Calculated properties

| Crystal | Space group | System | measured | Theory | Remark | Result |
|---|---|---|---|---|---|---|
| orthorhombic SnAg3 | - | neutral Ag antisite on the Sn site, supercell size: 32 atoms | - | DFT-PBE | - | density of states within about 0.4 eV of the Fermi level 0.283 states/eV per atom |
| bromellite (BeO) | - | - | band gap 10.6 eV | DFT-PBEsol | - | calculated band gap 7.52 eV |
| Co2Sb(100) slab | P4/nmm | 7.4 Å thick | - | DFT (LDA) | - | density of states within about 0.2 eV of the Fermi level 1.413 states/eV per atom; spin polarisation near the Fermi level -46.10 %; largest spin moment on one atom 1.513 μB |
| HfTiGe2Si2 | C2 | - | - | PET-OMat-S (machine-learned potential) | without LO-TO splitting | highest zone-center phonon 347 cm-1 |
| SnSrP(100) slab | P4/nmm | 10.8 Å thick | - | PET-MAD-S 1.6 (machine-learned potential) | - | surface energy 0.76 J/m2 |
| TaHfTe4 | P2/m | 2D form, layer count 2 | - | DFT (LDA) | - | work function 4.66 eV |
| SnO2(0001) slab | P3221 | 8.4 Å thick | - | DFT-PBEsol | - | surface energy 0.50 J/m2 |
| WHfO4 | Pmmm | Nb substituting for Hf (site 2 of 2), 1 in 6 | - | DFT-r2SCAN | doubtful: the cells may differ in a second way, such as a distortion that only some of them made, so their differences needn't come from the stated change | substitution energy 2.37 eV |
| PbGeO4 | Cmmm | neutral O vacancy (3-fold site), 24-atom cell | - | r2SCAN0 | - | calculated widest gap near the Fermi level 1.620 eV; calculated gap between filled and empty levels 1.620 eV |
| α-Zr(0001) slab | P63/mmc | 12.8 Å thick | Zr (P63/mmc): work function 3.96 eV (photoelectric) | optB88-vdW | - | work function 3.78 eV |
| WTiGe | P-62m | - | - | PET-OMat-S (machine-learned potential) | - | volume 15.9 Å³/atom |
| CoNi2Si6 | P-3m1 | - | - | DFT (LDA) | doubtful | density of states within about 0.4 eV of the Fermi level 0.233 states/eV per atom |